Computed values

At the PBEsol level, CdZn5Te6 (R3m) shows a conduction-band effective mass of 0.08 m₀.
At the r2SCAN+D3(BJ) level, BeZn3SeTeS2 (Pmm2) shows a conduction-band effective mass of 0.26 m₀.
At the TASK level, CsBeAs (C2/m) shows a conduction-band effective mass of 0.72 m₀.
At the r2SCAN+D3(BJ) level, RbGaSbH (P3m1) shows a conduction-band effective mass of 0.08 m₀.
According to LDA, BeSeO4 (I-4) has a conduction-band effective mass of 0.72 m₀.
At the PBEsol level, Ba3Ti2O7 (I4/mmm) shows a conduction-band effective mass of 0.62 m₀.
At the PBEsol level, Cu2S3 (Fdd2) shows a conduction-band effective mass of 0.49 m₀.
According to MS0, AgLu2AsSe2 (I-4m2) has a conduction-band effective mass of 0.91 m₀.
According to PBEsol, In4AlP5 (R3m) has a conduction-band effective mass of 0.08 m₀.
According to MGGAC, CaCdSn3O8 (Cm) has a conduction-band effective mass of 0.31 m₀.
According to r2SCAN, RbAuI2 (P63/mmc) has a conduction-band effective mass of 0.56 m₀.
At the PBEsol level, Mg2HgZn2Te5 (R3m) shows a conduction-band effective mass of 0.08 m₀.